Calculated properties

r2SCAN predicts that Rb5Cl4I (I4/mmm) has a cell parameter a of 4.832 Å, a unit-cell parameter c of 33.83 Å, a theoretical density of 2.926 g/cm3, an average nearest-neighbour interatomic distance of 3.300 Å and a shortest nearest-neighbor distance of 3.248 Å.